1. Zr2TeSe2 (Immm): r²SCAN+rVV10 DOS at E_F 0.50 per eV per atom
2. PdCdKCl6 (C2): r²SCAN+rVV10 3p orbital population per K atom (occupied states) 6.0, VBM-referenced center of mass of the occupied K 3p partial DOS -12.18 eV, 4d orbital population per Cd atom (occupied states) 10, VBM-referenced center of mass of the occupied Cd 4d partial DOS -7.31 eV, 4d orbital population per Pd atom (occupied states) 8.4, VBM-referenced center of mass of the occupied Pd 4d partial DOS -3.25 eV
3. In2CaSe4 (Cccm): r²SCAN+rVV10 5s orbital population per In atom (occupied states) 1.0, VBM-referenced center of mass of the occupied In 5s partial DOS -5.61 eV, 5p orbital population per In atom (occupied states) 1.6, 4p orbital population per Se atom (occupied states) 4.7, VBM-referenced center of mass of the occupied Se 4p partial DOS -1.90 eV
4. Cr3MoV2 (Cmmm): r2SCAN mean atomic volume 13.1 Å3/atom
5. Ru4NbZr5 (P4/mmm): r2SCAN reflection dip wavelength λ_dip 400 nm, reflectivity at the dip 50 %
6. SnHfNi2O6 (R3): r²SCAN+U hole effective mass in the ab plane 5.8 mₑ, c-axis hole mass m_h,c 3.4 mₑ
7. AuCuLa3 (Cmcm): r2SCAN average QTAIM atomic volume of La 27.7 Å^3, average QTAIM atomic volume of Cu 26.0 Å^3, average QTAIM atomic volume of Au 32.7 Å^3
8. ZnAuSrBa (Amm2): r2SCAN Ba 5d PDOS at E_F (states/eV/Ba atom) 1.09, Sr 4d PDOS at E_F (states/eV/Sr atom) 0.61, Au 5d PDOS at E_F (states/eV/Au atom) 0.042, Zn 3d PDOS at E_F (states/eV/Zn atom) 0.006
9. Ba2LaPd9 (R-3m): r2SCAN worst-axis resistivity scaling figure of merit ρ_0 × λ 52.0 ×10⁻¹⁶ Ω m²
10. C5H13NO (P212121): r²SCAN+rVV10 nearest-neighbour H–O distance 1.01 Å, nearest-neighbour H–N distance 1.02 Å, nearest-neighbour C–H distance 1.09 Å
11. ScAu4Al3 (R-3m): r2SCAN modulus of rigidity 20.6 GPa, elastic modulus (E) 58.4 GPa, Poisson's ratio ν 0.42, ρ 11.1 g cm⁻³, incompressibility K 109 GPa, universal elastic anisotropy (A_U) 6.5
12. Y3Ge2 (P4/mbm): r2SCAN worst-axis resistivity scaling figure of merit ρ_0 × λ 46.6 ×10⁻¹⁶ Ω m², transport spin polarization P_t 33 %
13. CoNb2 (I4/mcm): r2SCAN average QTAIM atomic volume of Nb 15.9 Å^3, average QTAIM atomic volume of Co 14.4 Å^3
14. Zn2Ga8Al3 (Cmmm): r2SCAN worst-axis resistivity scaling figure of merit ρ_0 × λ 10.7 ×10⁻¹⁶ Ω m²
15. Ba3Np2PuO9 (C2/m): r²SCAN shifted to the HSE06 gap RI at 589 nm (along b) 2.05, n (λ = 589 nm, E at 27° to c) 2.07, refractive index at 589 nm for light polarized at 27° to a 2.13
16. ordered Cs0.5Li0.5Cl (P4/nmm): r²SCAN+rVV10 avg. Bader charge (Cs) 0.85 e, avg. Bader charge (Li) 0.91 e, avg. Bader charge (Cl) -0.88 e
17. La2Ni7P4 (Pmn21): r2SCAN worst-axis resistivity scaling figure of merit ρ_0 × λ 55.1 ×10⁻¹⁶ Ω m²
18. La6SbAs3Te2 (C2/m): r²SCAN+rVV10 nearest-neighbour La–As distance 3.05 Å, nearest-neighbour La–Sb distance 3.23 Å, nearest-neighbour La–Te distance 3.27 Å
19. Sn2InNaBr8 (P2/m): r²SCAN+rVV10 shifted to the HSE06 gap static refractive index n(0) 2.18, optical dielectric constant 4.76, optical constant n at 589 nm 2.38, optical anisotropy Δn in the long-wavelength limit 0.048, refractive-index anisotropy at 589 nm 0.118, direct-transition absorption onset at α = 1 × 10⁴ cm⁻¹ 2.42 eV
20. CsRbNaI3 (P21/m): r²SCAN+rVV10 V_zz(Cs) 2.42 ×10²¹ V/m², Cs quadrupolar asymmetry parameter η_Q 0.18, Cs quadrupolar coupling magnitude 0.201 MHz, highest nuclear quadrupole resonance frequency of cesium 0.043 MHz, V_zz(Rb) -1.39 ×10²¹ V/m², Rb quadrupolar asymmetry parameter η_Q 0.10
21. Rh8Ta (I4/mmm): r2SCAN reflectance at 450 nm 64 %, reflectance at 550 nm 64 %, reflectance at 633 nm 73 %, reflectance at 650 nm 74 %
22. Pt2PdTi5 (P-4m2): r2SCAN interband part of Im ε(ω) at a photon energy of 3 eV 18, interband part of Im ε(ω) at a photon energy of 5 eV 11
23. Pd2CuBaF8 (P-1): r²SCAN+U Cu quadrupolar coupling magnitude 112 MHz, highest nuclear quadrupole resonance frequency of copper 62.9 MHz
24. Al2CdBr6Cl2 (P-3): r²SCAN+rVV10 electron effective mass m_n* (density of states) 0.51 mₑ, conduction-band effective DOS at 300 K 9.2e+18 cm^-3, spacing of the two lowest CBs 2.00 eV, hole effective mass m_h* 6.1 mₑ, hole DOS mass m_dh 14 mₑ, N_v at 300 K 1.4e+21 cm^-3